Computed values

inward diffusion of B at the stepped Ir(211) surface, 1.4 B atoms/nm², from its most stable site up to 2.15 Å deep to that 2.15 to 4.3 Å deep
functional: r2SCAN+rVV10 + harmonic transition-state theory on rescaled rev-vdW-DF2 geometries and vibrations
remark: not checked against measurements
lg(k/s⁻¹) at 200 °C: -13.6
lg(k/s⁻¹) at 300 °C: -9.0
lg(k/s⁻¹) at 400 °C: -5.7

crystalline GaAlAs2 (P-4m2) with 3.4×10²⁰ cm⁻³ of Zn impurities at 3.12% Ga-site occupancy, ordered alloy, periodic array of neutral dopants, at the undoped r2SCAN lattice, no spin-orbit coupling
functional: TASK on r2SCAN geometries
remark: the same calculation in HSE06 missed its lab check
rigid-band m*_opt of the dopant-free host at matched hole concentration: 0.464 mₑ
unscreened Drude plasma frequency of the pure host with equivalent rigid-band hole doping: 1.01 eV

fluorinated α-Al2O3(0001) with 10.2×10¹⁴ F/cm², ligand transfer F* + BCl3 → Cl* + BFCl2, which hands Cl to a top Al atom (originally bonded to 2 O and 2 F; already with 1 Cl in place of as many F), 1.37 nm² cell
functional: HSE06-D3(BJ)//r2SCAN+rVV10
remark: r2SCAN+rVV10 missed its lab check on barriers; a lower path may exist; the saddle may be that of another motion; the starting surface has a lower form
ΔE‡ relative to the adsorbed state: 2.43 eV
saddle-point energy relative to the separated reactants: 1.91 eV
activation energy of the reverse reaction, measured from the adsorbed products: 1.76 eV
maximum energy climb along the path through desorption, from any state to a later one: 2.43 eV

β-Si3N4(0001) with 6.0 NH2 and 6.0 NH per nm², reaction N-WCl4* + NH3 → N-WCl3(NH2)* + HCl (co-reactant's ligand exchange; following N-H* + WCl5 → N-WCl4* + HCl; the grafted W is bonded to one N of the surface; one surface proton has also moved), 1.50 nm² cell
functional: ωB97M-V//r2SCAN+rVV10
remark: r2SCAN+rVV10 missed its lab check on barriers
E_act, greatest rise from an energy minimum to a first-order saddle point: 1.34 eV
ΔE_TS with reactants at infinite separation as reference: 0.34 eV

vacancy-compensated Zr-doped zinc-blende Zn0.67Mg0.33O (Zr on 2.08% and vacancies on 2.08% of cation sites), stress-free, one quasi-random Zn30Mg16ZrO48 cell
functional: DFT-LDA
remark: not checked against measurements
a: 4.510 Å

a-In-Zn-O (cation ratio In:Zn = 1:5), O atom (of a hydroxyl; neighbours Zn at 1.95 Å (which has 4 O), Zn at 2.07 Å (4 O), Zn at 2.17 Å (4 O); H at 1.011 Å; 1.01 Å from the defect) at interstitial H (charge +1; as a hydroxyl; nearest metals Zn at 2.3 Å, Zn at 2.4 Å, Zn at 2.8 Å, Zn at 2.8 Å and Zn at 2.8 Å), 1 eV broadening, energy scale calibrated to ZnO's measured peak
functional: r2SCAN with a full core hole
remark: such values missed their lab check; a learned potential made the glass
rising-edge energy at 0.25 Mb in the O K-edge absorption spectrum: 533.40 eV
normalized first moment of the O K-edge XAS spectrum over 528–548 eV: 539.59 eV
O K-edge XANES peak energy (peak 1 of 2): 535.3 eV
E_peak (O K-edge XAS, 2nd of 2 peaks): 539.4 eV

amorphous In-Ga-Zn oxide (In:Ga:Zn = 5:1:6), In atom (bonded to 4 O and 1 H; to 5 O without the defect; 1.88 Å from the defect) at an O vacancy holding one H (charge -1; as H on metal; the missing O was bonded to 3 In and 1 Zn; nearest metals Zn at 1.7 Å, In at 1.9 Å, In at 2.7 Å, Zn at 3.1 Å and In at 3.2 Å)
functional: r²SCAN
remark: not checked against measurements; a learned potential made the glass; metals trap two of the electrons, and in HSE06 such forms are almost never as stable as charge +1; without the cell's charged background, about 0.2 eV higher per unit of positive charge; with the core hole its sign may differ
initial-state ΔBE(In 1s) vs. the In mean in the defect-free film: 0.00 eV
In 1s BE shift (initial state only, same atom, defective minus pristine): 0.04 eV

rhombohedral BaTiO3 (R3m), interstitial N, with the pure elements as reservoirs
functional: HSE
remark: a lower state may be missing; not checked against measurements
formation energy ΔE_f with the Fermi level at the center of the bandgap: 4.67 eV
thermodynamically stable charge state at E_F = E_VBM + E_g/2: 0.00 e
formation energy (charge +3, Fermi level at VBM): -1.02 eV
formation energy (charge +2, Fermi level at VBM): 0.55 eV
formation energy (charge 0, Fermi level at VBM): 4.67 eV
formation energy (charge -1, Fermi level at VBM): 7.44 eV

a-Ga-Zn-O (cation ratio Ga:Zn = 2:1), Ga atom (bonded to 5 O at 1.83 to 2.19 Å), defect-free, quenched sample 4
functional: LAK on r2SCAN geometries
remark: such values missed their lab check; a learned potential made the glass
quadrupole interaction constant C_Q of the ⁷¹Ga nucleus: -24.8 MHz

ordered Ga0.25Al0.75P (P-43m, No. 215), Ir dopant on an Al site, an ordered alloy, with the pure elements as reservoirs
functional: r2SCAN with HSE06 band edges
remark: not checked against measurements
formation energy ΔE_f with the Fermi level at the center of the bandgap: 2.64 eV
thermodynamically stable charge state at E_F = E_VBM + E_g/2: 0.00 e

Ta2AlC (P63/mmc), F trapped at a vacancy of Al, F next to 2 Al and 2 Ta, including the vacancy's formation, F taken from HF with release of H2, removed Al referred to the pure element
functional: r2SCAN+rVV10 on rescaled r2SCAN geometries
remark: not checked against measurements
solution energy without ZPE correction: 2.16 eV
solution energy including r2SCAN zero-point energy: 2.10 eV

MoO2Cl2 on GaN(10-10) with NH2 on all top Ga sites and H on all top N sites, one per site, coverage 1.01 per nm², intact
functional: HSE06-D3//r2SCAN+rVV10
remark: not checked against measurements
E_ads (negative for stable adsorption): -1.91 eV